Calculated properties

We ran r²SCAN on a beryllium substitutional on carbon in WC [P-6m2] (remark: not checked against measurements) and found that its solution energy of Be relative to bulk Be and diamond is 3.86 eV. When random substitution of aluminum by cobalt in Al [Fm-3m] (concentration of 2.9 per 100 lattice sites, magnetic moments initialized parallel, no lattice vibrations, isotropic average) is calculated with r²SCAN + Kubo-Greenwood on PBEsol geometries (remark: this functional tends to overestimate metals' moments), the single-spin-channel residual resistivity ρ0 (spin parallel to the initial magnetisation) is 14 μΩ-cm and the single-spin-channel residual resistivity ρ0 (spin antiparallel to the initial magnetisation) is 26 μΩ-cm. When an O-vacancy–2H complex near the interface of an orthorhombic HfO2(100) layer on amorphous SiO2 (at a depth of 0.3 Å in orthorhombic HfO2, measured from interface 1) is calculated with HSE06 (remark: one site in one model; includes a wider rearrangement of the stack; the passivant doesn't stay bonded at the defect; its depth differs with its charge; not checked against measurements), the binding energy (positive if bound) relative to 2 separate atoms of interstitial H 6.4 Å into the amorphous SiO2 (Fermi level at the VBM of orthorhombic HfO2) is 1.51 eV. We ran r²SCAN on an In atom (bonded to 6 O; 3.38 Å from the defect) at an O vacancy holding one H (charge +1; as H on metal; the missing O was bonded to 2 In and 2 Zn; nearest metals In at 1.8 Å, In at 2.1 Å, Zn at 2.4 Å, Zn at 2.7 Å and Zn at 2.9 Å) in amorphous In-Ga-Zn-O (In:Ga:Zn = 5:1:6) (remark: not checked against measurements; a learned potential made the glass; includes a lasting rearrangement of the glass; without the cell's charged background, about 0.2 eV higher per unit of positive charge; with the core hole its sign may differ) and found that its ΔEB(In 1s, initial state) with respect to the pristine-film In average is -0.21 eV and its In 1s binding energy shift in the initial-state approximation, relative to the same atom without the defect is -0.01 eV. When the reaction O-H* + WF6 → O-WF5* + HF (first ligand exchange) on chlorinated α-Al2O3(0001) with surface densities of 5.1 nm⁻² terminal Cl and 5.1 nm⁻² bridging OH (cell area 1.37 nm²) is calculated with RPBE//r²SCAN+rVV10 (remark: r2SCAN+rVV10 missed its lab check on barriers; a higher saddle may lie on the way; a lower path may exist; other bonds change too), the forward barrier, largest rise from a minimum to a saddle point is 2.94 eV, the transition-state energy relative to the separated reactants is 3.79 eV, the reverse activation energy from an intermediate is 2.39 eV and the maximum rise in energy from any state to a later one on the full reaction and desorption profile is 3.79 eV. When Mg on Ti's site next to a vacancy of O in tetragonal SrTiO3 [I4/mcm] (charge 0, on the O site with 2 Ti at 1.96 Å and 4 Sr at 2.76 Å, atom: O with 1 Ti at 1.86 Å, 1 Mg at 1.99 Å and 4 Sr at 2.67 to 2.89 Å, 2.0 Å from the defect) is calculated with r²SCAN, the ground-state q_Bader(O) is -1.36 e and the Δq_Bader(O) relative to the pristine bulk is -0.05 e. When a sodium substitutional on indium in bixbyite In2O3 (In(C2) site, q = -2) is calculated with r²SCAN, the on-site spring constant k_min of sodium in the most compliant direction is 3.7 eV/Å², the middle eigenvalue of the on-site force-constant matrix of Na is 5.5 eV/Å² and the largest eigenvalue of the on-site force-constant matrix of Na is 6.3 eV/Å². We ran DD-PBE0 on HSE06 geometries on an aluminum–vacancy defect pair (Al_La–V_O) in A-La2O3 (charge -2, spin 1, on the O site with 4 La at a mean 2.39 Å, about C1 symmetry, nucleus: La with 6 O at 2.35 to 2.84 Å, 3.83 Å from the atom with the most spin) (remark: the ground state is unsure; probably depends on the cell's size) and found that its Voronoi spin population of the atom is 0.136 electrons. We ran r²SCAN on W on Hf's site next to interstitial H in HfZrO4 [Pc] (net spin 1 μB at charge 0 and 2 μB at charge -1, in a metastable form at charge -1) (remark: from an extrapolated curve; such values missed their lab check) and found that its reorganization energy in charge state -1, from the optimized geometry of charge state 0 is 1.29 eV and its Huang–Rhys factor in charge state -1, starting from the geometry of charge state 0 is 52. We ran r²SCAN+rVV10 on one Ar atom on free-standing monolayer h-BN with a triangular 16-atom hole (ten B and six N) whose 12 rim atoms are replaced by O (in its physisorption well on the upper side, the relaxed defect's two sides differing and one being called the upper) and found that its total magnetic moment is 0.00 μB. We ran PBEsol on r²SCAN geometries on Sn_i migration in ZrB2 [P6/mmm] (remark: not checked against measurements) and found that its energy of the true interstitial relative to the lowest-energy configuration, in which it occupies a host site is 4.39 eV. We ran ωB97M-V/C-PCM//B3LYP-D4 on the aqueous cleavage of the Si-O bond of Si(CH3)2-O in the ring Si(CH3)2O(SiH2O) (a cluster model of a low-k organosilicate) by F⁻ (3 additional explicit H₂O, etchant at 1 mol L⁻¹, associative reaction path) (remark: this method missed its lab check) and found that its free energy of activation ΔG_act (25 °C, max. rise from reactants or any prior minimum) is 39.4 kJ mol⁻¹ and its log10 k (Eyring, per bond, k in s⁻¹, 25 °C, 1 M etchant) is 5.9. When the reaction O-InEt2* + H2O → O-InEt(OH)* + C2H6 (co-reactant's ligand exchange; following O-H* + InEt3 → O-InEt2* + C2H6; the grafted In is bonded to one O and two OH of the surface) on OH-terminated β-Ga2O3(010) with 5.8 terminal OH/nm² plus 5.8 bridging OH/nm² (1.37 nm² supercell) is calculated with HSE06-D3(BJ)//r²SCAN+rVV10 (remark: not checked against measurements), the adsorption energy of the reactant before it reacts (negative values mean binding) is -0.78 eV, the reaction energy from separated reactants to separated products is -0.89 eV, the overall reaction energy at the best site found, separated reactants to separated products is -1.67 eV, the pre-desorption reaction energy, from separated reactants to adsorbed products is -1.22 eV and the desorption energy E_des (gaseous product) is 0.33 eV. We ran r²SCAN+rVV10 on the band of the N-C stretch of CH3 bonded to N (mixed with the C-C stretch of CH3 bonded to C; the lower in wavenumber of 2 such; 3 modes per cell) at the reacting site after the step Ge-H* + Hf(NEtMe)4 → Ge-Hf(NEtMe)3* + HNEtMe on Ge(100)-(2×1) with the dangling bond of each dimer atom saturated by H (1.3 nm² surface cell) (remark: the product may have lower forms) and found that its bond length averaged over the stretching bonds is 1.453 Å, its interatomic force constant along the bond axis, from the Cartesian Hessian is 19.2 eV/Å² and its weight of the assigned motion in the band is 44 %. When polar orthorhombic (Pca21) HfO2 with Sc on 6.25% of the cation sites and Mo on 3.12% of the cation sites (stress-free, one quasi-random Hf29Sc2MoO64 cell, single domain, axis 1 the long one and 3 along the polarization as counted from fluorite) is calculated with r²SCAN (remark: not checked against measurements), the piezoelectric modulus e33 is -1.44 C/m2, the piezoelectric modulus e31 is -2.38 C/m2, the piezoelectric modulus e32 is -1.70 C/m2, the piezoelectric modulus e15 is -0.37 C/m2 and the piezoelectric modulus e24 is 0.64 C/m2. We ran r²SCAN+rVV10 on the band of the symmetric Si-H stretch of SiH2 bonded to Si (one mode per cell) at the reacting site after the step Si2H6(g) → Si2H5* + H* (at the two atoms of one dimer (bare Si and bare Ge)) on clean Si(001)-2×1 (2.4 nm² cell) (remark: not checked against measurements; the product may have lower forms) and found that its IR intensity per cell with the field normal to the surface is 6.9 km/mol. When an O atom (of a hydroxyl; neighbours Ga at 1.86 Å (which has 5 O), In at 2.24 Å (6 O); H at 0.996 Å; 1.0 Å from the defect) at interstitial H (charge +1; as a hydroxyl; nearest metals Ga at 2.4 Å, In at 2.6 Å, In at 2.8 Å, In at 2.9 Å and Zn at 3.2 Å) in amorphous In-Ga-Zn oxide (In:Ga:Zn = 10:1:1) is calculated with r²SCAN with half a core hole (remark: such values missed their lab check; a learned potential made the glass; includes a lasting rearrangement of the glass), the E_onset(with defect) − E_onset(without defect) for the same atom's O K-edge absorption is 2.52 eV and the O K-edge absorption centroid shift relative to the same atom without the defect is 1.45 eV. We ran HSE06 on r²SCAN geometries on an O atom (bonded to 2 Ga and 1 Zn; 2.92 Å from the defect) at an O vacancy holding one H (charge -1; as H on metal; the missing O was bonded to 3 Ga; nearest metals Ga at 1.9 Å, Ga at 2.0 Å, Ga at 2.5 Å, Ga at 2.9 Å and Zn at 3.0 Å) in amorphous ternary oxide containing gallium and zinc in a mole ratio of 5 to 1 (remark: such values missed their lab check; a learned potential made the glass; metals trap two of the electrons; includes a lasting rearrangement of the glass) and found that its ¹⁷O C_Q is 3.23 MHz. When the recoil ejection of HfF from the surface of hydroxylated m-HfO2 (-111) with 2.3/nm² terminal OH and 2.3/nm² bridging OH, subsequently modified by replacing OH with F (3.1/nm²) (collective outward surface-normal recoil of 22.49 eV on HfF with its co-shared ligands, 6 Hf-O and 1 F-Hf substrate bonds, Hf 2.66 Å below the highest atom, 1.31 nm² cell, 0 K, one trajectory, ejecta = kicked atoms and ligands that came along, less those that separated) is calculated with r²SCAN molecular dynamics (remark: may be off, as the trajectory didn't conserve energy well), the sum of the atomic-sphere magnetic moments of the departing fragment at 259.3 fs is 0.03 μB. We ran RPBE on rescaled PBEsol geometries on the solute Co on the (111) surface of Cu [Fm-3m] (unreconstructed, with the B step (close-packed, with a triangular microfacet), on the vicinal (332) surface with terraces 11.7 Å wide, one Co per 7.6 Å of step, relative to Co in place of a top-layer Cu atom in the terrace's middle) (remark: not checked against measurements) and found that its relative energy of the solute on a step-edge Cu lattice site is 0.17 eV, its site energy for substitution of a top-layer Cu atom at the foot of the step is -0.13 eV and its E_site (solute adatom attached to the step, μ_Cu = E_bulk per atom) is 0.63 eV. When an O atom (bonded to 1 H at 0.97 Å, 2 Zn at 1.96 to 2.05 Å and 1 Ga at 2.09 Å; bonded to the added H; 1.1 Å into the amorphous InGaZnO4 from the interface) at interstitial H (charge +1; 1.0 Å into the amorphous InGaZnO4 from the interface) in a stack of non-crystalline HfO2 layer over a non-crystalline InGaZnO4 underlayer is calculated with PBEsol ΔSCF on HSE06 geometries (remark: atoms' shifts narrowly missed their lab check; one small model of the interface), the O 1s core-level shift with respect to the mean binding energy in the interior of a-InGaZnO4 without the defect is 1.77 eV, the initial-state term of the O 1s XPS chemical shift, measured from the mean peak position within the amorphous InGaZnO4 layer of the model without the defect is 1.01 eV and the final-state relaxation component of the oxygen 1s photoemission shift from the average line inside the amorphous InGaZnO4 before the defect is introduced is 0.76 eV. We ran r²SCAN+rVV10 on a boron substitutional on selenium in cristobalite-like GeSe2 [I-42d] and found that its unpaired-electron count n_unp at a net charge of -1 is 0.0, its unpaired-electron count n_unp at a net charge of -2 is 1, its unpaired-electron count n_unp at a net charge of -3 is 0.0 and its B site-projected magnetic moment inside the PAW augmentation sphere, defect charge -2 is 0.01 μB. When an ordered monolayer of the amine C8H19N (R-NH2 → RNH2*, R = octyl) on adsorbate-free Au(111) surface (1-molecule cell, 4.58 molecules/nm²) is calculated with BEEF-vdW on rev-vdW-DF2 geometries (remark: not checked against measurements; without the herringbone reconstruction), the per-molecule reaction energy ΔEr (from the uncoated surface and gaseous reactant, ΔEr < 0 favorable) is -0.71 eV and the substrate workfunction (WF) before SAM deposition is 5.34 eV. We ran HSE06//r²SCAN+rVV10 on the reaction N(surface) + 3/2 Br2(g) → 3 Br(surface) + 1/2 N2(g) on initially bare GaN(10-10), after replacing 3.0 N per nm² by 3 Br each (0.99 nm² supercell) (remark: not checked against measurements; a rebuilt layer, which a real surface needn't reach) and found that its coverage-averaged reaction energy, 0 → this coverage is -3.94 eV.